formula, case, method, result
gas-phase reaction MoCl5 + SiH(NH2)3 → MoHCl4 + SiCl(NH2)3, second reactant: a molecular model of a hydride on nitride; surface modeled: silicon nitride, ωB97X-D3(BJ), "first reactant's reacting Mo–Cl bond length 2.28 Å; Mayer bond index for the Mo-Cl bond that reacts in the first reactant 1.13; q(Mo) (Hirshfeld, reactant 1) 0.65 e; Si–H interatomic distance for the bond undergoing reaction in the second reactant 1.49 Å; Mayer bond order of the reacting Si-H bond in the second reactant 0.95; silicon partial charge in reactant 2 (Hirshfeld scheme) 0.42 e"
gas-phase reaction MoCl5 + B(OH)(OSiH3)2 → Mo(OB(OSiH3)2)Cl4 + HCl, second reactant: a molecular model of boron's hydroxyl; surface modeled: silica, ωB97X-D3(BJ), "first reactant's reacting Mo–Cl bond length 2.28 Å; Mayer bond index for the Mo-Cl bond that reacts in the first reactant 1.13; q(Mo) (Hirshfeld, reactant 1) 0.65 e; H–O interatomic distance for the bond undergoing reaction in the second reactant 0.96 Å; Mayer bond order of the reacting H-O bond in the second reactant 0.91"